Calculated properties

a 6-atom Pt cluster on bare RuAl(110), lowest flat-lying form; GGA-PBEsol; shortest intracluster Pt–Pt distance: 2.57 Å; nearest-neighbour distance to surface Al: 2.35 Å; overall charge state of the cluster from Bader charge analysis: -3.67 e; sum of the Hirshfeld spin moments of the cluster atoms: 0.0 μB; metal–support adhesion energy of the whole cluster, with the free cluster held in its adsorbed shape (positive if bound): 18.72 eV